Calculated properties

DFT (r2SCAN) predicts that the neutral arsenic vacancy (V_{As}) (site 3 of 3) in rhombohedral Al5In2P4As3 (space group R3m) (simulation box of 42 atoms) has a largest single-site spin moment (m_max) of 0.119 μ_B.
DFT (r2SCAN) predicts that KRhS2 (space group C2/m) has a volume of 20 Å³/atom.